1. alpha-quartz SiO2 (space group P3221), vacancy of O, charge -1, spin 1/2, about C1 symmetry, nucleus: O with 2 Si at 1.58 to 1.70 Å, 1.7 Å from the atom with the most spin: hybrid DFT (HSE06) (remark: a lower, rearranged state exists) ¹⁷O HFC principal value A_ii (lowest in magnitude) -99.1 MHz, intermediate-magnitude principal value of the ¹⁷O hyperfine tensor -101 MHz, principal component of A(¹⁷O) with the largest absolute value -128 MHz, core spin-polarisation contribution to A_iso(¹⁷O) 5.60 MHz
2. monoclinic HfO2, F-on-O substitution adjacent to a F-on-O substitution, charge -1, spin 1/2, on the O site with 3 Hf at a mean 2.08 Å and the O site with 3 Hf at a mean 2.08 Å, about C1 symmetry, nucleus: O with 4 Hf at 2.13 to 2.19 Å, 2.18 Å from the atom with the most spin: hybrid DFT (HSE06) ¹⁷O HFC principal value A_ii (lowest in magnitude) 0.32 MHz, intermediate-magnitude principal value of the ¹⁷O hyperfine tensor -0.35 MHz, principal component of A(¹⁷O) with the largest absolute value -18.3 MHz, core spin-polarisation contribution to A_iso(¹⁷O) 3.73 MHz
3. α-Al2O3, H at an interstitial site adjacent to H at an interstitial site, charge -1, spin 1/2, about C1 symmetry, nucleus: O with 4 Al at 1.86 to 2.11 Å and 1 H at 2.02 Å, 2.02 Å from the atom with the most spin: hybrid DFT (HSE06) (remark: this charge is never the stable one) ¹⁷O HFC principal value A_ii (lowest in magnitude) -28.8 MHz, intermediate-magnitude principal value of the ¹⁷O hyperfine tensor -28.9 MHz, principal component of A(¹⁷O) with the largest absolute value -61.4 MHz, core spin-polarisation contribution to A_iso(¹⁷O) 8.21 MHz